Simulation summary

With ωB97M-V with measured sublimation enthalpies and rev-vdW-DF2's formation energy of the solid, we obtain for the reaction Ni(iPr-amd)2(g) + SiH3Cl(g) → NiSi(s) + 2 CH3CH(CH3)NCHCH3(g) + 4/3 CH3CCH(g) + 2 HCN(g) + 10/3 H2(g) + HCl(g) (iPr-amd: N,N'-diisopropylacetamidinate) (remark: this method missed its lab check) a reaction enthalpy at 298 K of 5.41 eV.
With ωB97M-V with measured sublimation enthalpies and rev-vdW-DF2's formation energy of the solid, we obtain for the reaction Ru(tmm)(CO)3(g) + Al(C2H5)3(g) → RuAl(s) + 5/2 CH3CCH(g) + 5/4 C2H4(g) + 3 CO(g) + 3 H2(g) (tmm: trimethylenemethane) (remark: this method missed its lab check) a reaction enthalpy at 298 K of 5.35 eV.
With ωB97M-V with measured sublimation enthalpies, we obtain for the reaction 1/3 [CuCl]3(g) + 1/2 H2O(g) → Cu(s) + 1/4 O2(g) + HCl(g) (remark: this method missed its lab check) a reaction enthalpy at 298 K of 1.18 eV.
Calculations on the reaction 1/2 [RuCl2(CO)3]2(g) + H2O(g) → Ru(s) + CO2(g) + 2 CO(g) + 2 HCl(g) with ωB97M-V with measured sublimation enthalpies (remark: this method missed its lab check) yield a reaction enthalpy at 298 K of 1.34 eV.
With ωB97M(2) with measured sublimation enthalpies and rev-vdW-DF2's formation energy of the solid, we obtain for the reaction TiI4(g) + 5 SiH4(g) → TiSi2(s) + 3 SiH3I(g) + 11/2 H2(g) + 1/2 I2(g) (remark: the same calculation in ωB97M-V missed its lab check) a reaction enthalpy at 298 K of 0.26 eV.
With ωB97M(2) with measured sublimation enthalpies and rev-vdW-DF2's formation energy of the solid, we obtain for the reaction Sc(acac)3(g) + 11/2 Si2Cl6(g) + 1/2 H2(g) → ScSi(s) + 10 SiCl2(g) + 9/2 C2H2(g) + 6 CO(g) + 13 HCl(g) (acac: acetylacetonate) (remark: the same calculation in ωB97M-V missed its lab check) a reaction enthalpy at 298 K of 45.45 eV.
With ωB97M-V with measured sublimation enthalpies, we obtain for the reaction CoH(PF3)4(g) + 7/6 (CH3)2NNH2(g) → Co(s) + 4 PF3(g) + HCN(g) + 4/3 CH4(g) + 4/3 NH3(g) (remark: this method missed its lab check) a reaction enthalpy at 298 K of -0.37 eV.
Calculations on the reaction IrCp(CO)2(g) + 11/4 O3(g) → Ir(s) + 3/4 CpH(g) + 5/4 CO2(g) + 2 CO(g) + 11/4 O2(g) + 1/4 H2O(g) with CCSD(T) with measured sublimation enthalpies yield a reaction enthalpy at 298 K of -9.37 eV.
With ωB97M-V with measured sublimation enthalpies and rev-vdW-DF2's formation energy of the solid, we obtain for the reaction Ni(CH2CHCH2)Cp(g) + 2 SiH4(g) → NiSi2(s) + CpH(g) + 3/2 C2H2(g) + 9/2 H2(g) (remark: this method missed its lab check) a reaction enthalpy at 298 K of 0.61 eV.
Calculations on the overall reaction 5 Ti(CH₃)Cl₃(g) + 27 SiHCl₃(g) → Ti₅Si₃(s) + 24 SiCl₄(g) + 11 H₂(g) + 5 CH₄(g) with ωB97M-V with measured sublimation enthalpies and rev-vdW-DF2's formation energy of the solid (remark: this method missed its lab check) yield a reaction enthalpy at 298 K of -7.27 eV.
With ωB97M(2) with measured sublimation enthalpies and rev-vdW-DF2's formation energy of the solid, we obtain for the reaction 3 MoO2Br2(g) + 7 SiCl4(g) + 11 H2(g) → Mo3Si(s) + 6 SiBrCl3(g) + 10 HCl(g) + 6 H2O(g) (remark: the same calculation in ωB97M-V missed its lab check) a reaction enthalpy at 298 K of 1.94 eV.
Calculations on the reaction 3/2 ScCp2Cl(g) → Sc(s) + 1/2 ScCl3(g) + 15/2 C2H2(g) with ωB97M(2) with measured sublimation enthalpies (remark: the same calculation in ωB97M-V missed its lab check) yield a reaction enthalpy at 298 K of 18.72 eV.
Calculations on the reaction 8/3 Ti(CH3)Cl3(g) + 8/3 [Al(CH3)2Cl]2(g) → TiAl2(s) + 5/3 TiCl4(g) + 10/3 Al(CH3)Cl2(g) + 10 CH3(g) with ωB97M(2) with measured sublimation enthalpies and rev-vdW-DF2's formation energy of the solid (remark: the same calculation in ωB97M-V missed its lab check) yield a reaction enthalpy at 298 K of 19.86 eV.
Calculations on the reaction Sc(Me-amd)Cp2(g) + 25/4 [AlH(CH3)2]2(g) → Al3Sc(s) + 2 AlCp(g) + 15/2 Al(CH3)3(g) + C2H4(g) + 2 HCN(g) + 13/2 H2(g) + 5/2 CH4(g) (Me-amd: N,N'-dimethylacetamidinate) with ωB97M-V with measured sublimation enthalpies and rev-vdW-DF2's formation energy of the solid (remark: this method missed its lab check) yield a reaction enthalpy at 298 K of 9.40 eV.
With ωB97M-V with measured sublimation enthalpies, we obtain for deposition of solid W from gaseous W(C₆H₆)₂ and CH₃CH₂OH by W(C₆H₆)₂ + 18 CH₃CH₂OH → W + 18 CH₃CHO + 12 CH₄, with all other species gaseous (remark: this method missed its lab check) a reaction enthalpy at 298 K of -0.84 eV.
Calculations on the reaction NiCl2(g) + 2/3 NH3(g) → Ni(s) + 1/3 N2(g) + 2 HCl(g) with CCSD(T) with measured sublimation enthalpies yield a reaction enthalpy at 298 K of -0.86 eV.
Calculations on the reaction 2 Ni(iPr-amd)2(g) + 7 Al(CH3)3(g) → Ni2Al3(s) + 4 Al(iPr-amd)(CH3)2(g) + 13/3 CH3CCH(g) + 65/6 H2(g) (iPr-amd: N,N'-diisopropylacetamidinate) with ωB97M(2) with measured sublimation enthalpies and rev-vdW-DF2's formation energy of the solid (remark: the same calculation in ωB97M-V missed its lab check) yield a reaction enthalpy at 298 K of 0.02 eV.